Cu₃Au (100) surface in Pm3̄m, L12 structure, 18.7 Å slab, relaxed in the 1×1 cell, cut between atomic planes 1.87 Å apart, with Cu outermost on one side and Cu and Au on the other, on the side cut with Cu outermost, for the Cu atom 1.79 Å below the outermost atom; DFT (r2SCAN); outward displacement from the ideal bulk position 0.01 Å; in-plane displacement from the bulk position 0.00 Å; partial charge from Bader analysis 0.20 e; nearest-neighbor Cu-Cu distance 2.589 Å
perovskite SrHfO3 with 1 In for Hf and 1 Ta for Hf in 8 formula units, lowest arrangement found, stress-free, space group P-1, pseudocubic axes a ≤ b ≤ c, single domain at 0 K and fixed strain; DFT-PBEsol (remark: the same calculation in r2SCAN+rVV10 missed its lab check); ⟨ε_s⟩ 31.6; ε_a(0) 34.2; zero-frequency dielectric constant for E ∥ b 32.1; static ε_r along c 28.4
HfSiO4 in I41/amd, Si on Hf's site next to Ti on Hf's site, charge 0, atom: Ti with 8 O at 1.86 to 2.69 Å, part of the defect; DFT (r2SCAN); Ti Bader charge q (ground state) 2.39 e
wurtzite GaN in P63mc, Li on Ga's site next to interstitial H, in its lowest form at each charge; DD-r2SCAN (remark: not checked against measurements); Ω_rel for q = -1 with E_F at the valence-band maximum 3.7 Å³; V_rel (q = -1, E_F = CBM) -2.3 Å³; slope of defect formation energy vs. (001) biaxial tensile strain, charge state -1, Fermi level at VBM -43 meV/%; formation energy change per unit tensile strain under [100] uniaxial stress, q = -1, E_F at the valence band maximum -14 meV/%
w-aluminum nitride, (V_Al–Sc_Al) defect complex, in its lowest form at each charge; DD-r2SCAN (remark: not checked against measurements); lowest of the three principal elastic dipole components, charge -1, Fermi level pinned to the VBM (positive = lattice dilation) -0.2 eV; middle eigenvalue of the elastic dipole tensor, charge state -1, E_F at the valence band maximum (positive for lattice expansion) 22.4 eV; P_max(q = -1, E_F = E_VBM), largest eigenvalue of the elastic dipole tensor (positive = expansion) 22.9 eV
gas-phase reaction Mo(cyclo[CH2CHCHCHCHCHCH])(CO)2 + Si(OH)2(OSiH3)2 → MoH(cyclo[CH2CHCHCHCHCHCH])(OSi(OH)(OSiH3)2)(CO)2, second reactant: a molecular model of a geminal silanol; surface modeled: silica; ωB97X-D3(BJ); ZPE contribution to ΔH‡ relative to the separated reactants on the singlet surface -5.9 kJ mol⁻¹
TiN(100) (clean surface), O atom (bonded to C and Si, and to Ti of the surface; O-C 1.42 Å, O-Si 1.78 Å, O-surface Ti 2.10 Å; one of 2 alike) of intact adsorbed Si(OEt)4, coverage 0.86 per nm²; r2SCAN ΔSCF on r2SCAN+rVV10 geometries (remark: not checked against measurements); initial-state part of the O 1s shift (relative to O bonded to C and Si in gaseous Si(OEt)4, after adding the adsorbate-free surface's work function) 0.34 eV
B diffusion toward the bulk at the W(110) surface, 1.8 B atoms/nm², from its most stable site on the surface to that up to 2.15 Å deep; r2SCAN+rVV10 on rescaled rev-vdW-DF2 geometries (remark: not checked against measurements; a lower route may have been missed); overall classical barrier height (ZPE excluded) 2.79 eV
indium zinc oxide (amorphous, 5 In per 1 Zn), O atom (bonded to 4 In; 3.55 Å from the defect) (the higher in coupling of 2 such) at interstitial H (charge -1; as H on metal; nearest metals In at 1.8 Å, Zn at 1.9 Å, In at 2.8 Å, Zn at 2.9 Å and In at 2.9 Å); DFT (r2SCAN) (remark: such values missed their lab check; a learned potential made the glass; usually not the lowest form at this charge); ¹⁷O quadrupolar coupling constant C_Q 3.15 MHz; asymmetry η_Q of the quadrupole coupling tensor 0.61
InGaZnO₄ in the amorphous state, O atom (bonded to 3 In and 1 Zn; 2.70 Å from the defect) at an O vacancy holding one H (charge -1; as H on metal; the missing O was bonded to 2 Ga and 1 Zn; nearest metals Ga at 1.5 Å, Ga at 1.5 Å, Zn at 2.0 Å, Zn at 3.8 Å and In at 3.8 Å); DFT (r2SCAN) (remark: such values missed their lab check; a learned potential made the glass; metals trap two of the electrons, and in HSE06 such forms are almost never as stable as charge +1); ¹⁷O quadrupolar coupling constant C_Q -2.36 MHz; asymmetry η_Q of the quadrupole coupling tensor 0.08
Si-Ge bond breaking by HF₂⁻(aq) in SiGe modeled as a SiH₂(GeH₃)-GeH₃ cluster, 1 further explicit water, etchant at 1 mol/L, associative path; LC-ωPBE-D3(BJ)/SMD//B3LYP-D4 (remark: this method missed its lab check; with so few waters the separated reactants lie too high, so the etchant seems too reactive); free energy of the pre-reaction complex with respect to the isolated reactants at 25 °C 32.5 kJ mol⁻¹; ΔG‡(TS1) vs. separated reactants (Si–F formation, 25 °C) 76.5 kJ mol⁻¹; free energy ΔG of the reaction intermediate referenced to infinitely separated reactants (adduct, 25 °C) 67.5 kJ mol⁻¹; relative Gibbs energy of TS2 at 25 °C (Si-Ge cleavage and 2 H transfers, separated reactants set to zero) 111.0 kJ mol⁻¹; Gibbs energy ΔG of the post-reactive complex relative to the reactants at infinite separation (25 °C) -40.5 kJ mol⁻¹
o-hafnium oxide in Pca2₁, (Si_Hf–Sc_Hf) defect complex, in its lowest form at each charge; hybrid DFT (HSE06) (remark: the supercell may bias an open shell's anisotropy; not checked against measurements); ΔE_f (q = -2, E_F = E_VBM) at a hydrostatic volume change ΔV/V_0 = -1.5% 90 meV; ΔE_f (q = -2, E_F = E_VBM) at a hydrostatic volume change ΔV/V_0 = +1.5% -97 meV; strain-induced shift in formation energy under -2% in-plane biaxial strain on (001), q = -2, E_F = E_VBM 62 meV; strain-induced shift in formation energy under +2% in-plane biaxial strain on (001), q = -2, E_F = E_VBM -230 meV; ΔE^f (q = -2, E_F = E_v, σ ∥ [100], ε = -1%) -19 meV; ΔE^f (q = -2, E_F = E_v, σ ∥ [100], ε = +1%) 10 meV
NbBr₅ + HN(CH₃)₂ → Nb(N(CH₃)₂)Br₄ + HBr (protonolysis, gas phase); ωB97M-V//ωB97X-D3(BJ) (remark: this method missed its lab check on transition metals' reaction enthalpies); ΔH of reaction at 298 K -15.4 kJ mol⁻¹; Δ_rG(100 °C, 1 bar) -12.4 kJ mol⁻¹; Δ_rG(200 °C, 1 bar) -11.4 kJ mol⁻¹; Δ_rG(300 °C, 1 bar) -10.6 kJ mol⁻¹; Δ_rG(400 °C, 1 bar) -9.9 kJ mol⁻¹
indium-doped Zn₂SnO₄ (P₄₁₂₂) with In substituting on 3.12% of Zn sites (7.7×10²⁰ cm⁻³), periodic array of neutral dopants, site beside 6 O, at the undoped r2SCAN lattice, site symmetry 2, no spin-orbit coupling; TASK on r2SCAN geometries (remark: not checked against measurements; another form is close in energy, and other methods may prefer it); zone-folding-corrected Fermi velocity ratio v_F(doped)/v_F(undoped band) 1; Fermi-surface spectral weight of the unfolded band 98 %; proportion of the band's wavefunction weight on In sites at E = E_F 1.8 %; contribution of the replaced host atom to the band at the Fermi surface before doping 0.5 %
clean C54 TiSi₂(001) surface, surface Si atom (bonded to H, Si and 4 Ti; level with the adsorbate-free surface's top heavy atom) beside reacted H2Se (split into HSe (on Si and Ti) and H (on Si and Ti)), coverage 0.64 per nm²; r2SCAN ΔSCF on r2SCAN+rVV10 geometries (remark: its lab check passed, but had no case like this; the thin slab distorts; the surface is metastable, as it has a lower form; other products may be lower); Si 2p3/2 binding energy (referenced to the Fermi level, calibrated to one measured line) 99.50 eV; XPS chemical shift of Si 2p3/2 from the substrate component 0.53 eV; initial-state component of the Si 2p3/2 binding energy shift with respect to the substrate line 0.63 eV; Si 2p3/2 final-state shift vs. the substrate line -0.10 eV
oxidation of the Si–C bond in low-k OSG (modeled as a Si(OH)₂F-CH₃ cluster) by H₂SO₅ in water, 3 further explicit waters, etchant at 1 mol/L, its parts already together, multistep oxidation; LC-ωPBE-D3(BJ)/SMD//B3LYP-D4 (remark: this method missed its lab check); Gibbs free energy barrier at 25 °C (largest rise from the reactants or any preceding minimum) 167.1 kJ mol⁻¹; log10(k_Eyring/s⁻¹) per bond at 25 °C with 1 mol/L pre-associated etchant -16.5
SnO₂ in the amorphous state, reaction Sn-O + H2O → Sn-OH + H-O of one molecule with one Sn-O bond, at one 2.05 Å bond picked for a low transition state, with the attacked Sn bonded to 5 O, and the leaving O to 3 Sn at angles of 106° and 126° to the bond; r2SCAN+rVV10 (remark: a learned potential made the glass; other bonds change too; the attacked bond doesn't fully break); zero-point vibrational energy (ZPVE) correction to the saddle-point energy relative to the free molecule and the gas-free glass 0.03 eV; zero-point contribution to the energy of reaction (referenced to the isolated molecule and pristine glass) 0.12 eV
gas-phase Pt(CH₂CHCH₂)₂ + GeH₄ ligand-exchange product complex before dissociation into PtH(CH₂CHCH₂) and GeH₃CH₂CHCH₂, singlet; ωB97X-D3(BJ); entropy relative to the separated reactants at 298 K and 1 bar -135.2 J/(mol K); Hirshfeld charge of the first reactant fragment 0.05 e
cobalt disilicide in Fm3̄m, randomly distributed substitutional Cu on Co sites, 5.8 per 100 lattice sites, or 17% of the Co sites; r2SCAN on PBEsol geometries; electronic density of states at the Fermi energy, N(E_F) 0.23 states/(eV atom)
gallium zinc oxide (amorphous, 5 Ga per 1 Zn), 60 Ga atoms, defect-free, quenched sample 6; HSE06 on r2SCAN geometries (remark: such values missed their lab check; a learned potential made the glass); ⁷¹Ga C_Q magnitude averaged over all sites 16.1 MHz; magnitude of the ⁷¹Ga quadrupole coupling constant C_Q averaged over the 43 atoms with 4 O nearest neighbors 17.1 MHz; magnitude of the ⁷¹Ga quadrupole coupling constant C_Q averaged over the 14 atoms with 5 O nearest neighbors 12.5 MHz; magnitude of the ⁷¹Ga quadrupole coupling constant C_Q averaged over the 3 atoms with 6 O nearest neighbors 19.9 MHz
surface-bound atomic boron on ruthenium (101̄1), 1.5 B atoms/nm², most stable site; rev-vdW-DF2 (remark: this method missed its lab check on pure metals); adsorption energy for BH₃(g) + * → B* + 3/2 H₂(g) (negative if exothermic) -2.23 eV
(Ba, Zr) co-substituted perovskite SrTiO₃ (2 Ba on Sr sites and 2 Zr on Ti sites per 8 formula units), one quasi-random cell, stress-free, space group Cc, pseudocubic axes a ≤ b ≤ c; DFT-PBEsol (remark: the same calculation in PBEsol on the r2SCAN+rVV10 structure missed its lab check); aa component of the electronic dielectric tensor 5.60; ε_∞ along b 5.60; optical-frequency dielectric constant for E ∥ c 5.35
gaseous NiMe2, name: dimethylnickel; G0W0@ωB97X-D3(BJ)//ωB97X-D3(BJ) (remark: not checked against measurements; a ground state's spin is unsure); binding energy of the occupied level numbered 13 from the HOMO, degenerate sets counted once 13.5 eV; binding energy of the occupied level numbered 14 from the HOMO, degenerate sets counted once 13.6 eV; binding energy of the occupied level numbered 15 from the HOMO, degenerate sets counted once 13.6 eV; binding energy of the occupied level numbered 16 from the HOMO, degenerate sets counted once 13.6 eV; binding energy of the occupied level numbered 17 from the HOMO, degenerate sets counted once 13.7 eV; binding energy of the occupied level numbered 18 from the HOMO, degenerate sets counted once 13.8 eV
elementary step MoOCl₄* → MoCl₄* + O* on CO-covered Mo(110) with 5.3 preadsorbed CO per nm², 1.12 nm² cell; r2SCAN+rVV10//rev-vdW-DF2 (remark: the same calculation in rev-vdW-DF2 missed its lab check on clean surfaces' barriers; the saddle has no imaginary mode on a rigid slab; the layer rearranges into a higher form than its reference, and a lower one may exist; any barrier to entering the layer is left out; further bonds break past the saddle); saddle-point energy with respect to the gaseous reactant -5.47 eV